Au at the Σ19 (116)[1-10] symmetric tilt grain boundary in bcc Mo, substituting on the most compressed Mo site, one solute atom per 0.61 nm²
functional: DFT (r2SCAN)
remark: this method missed its lab check
segregation energy from a substitutional site in bulk Mo (negative if bound): -1.03 eV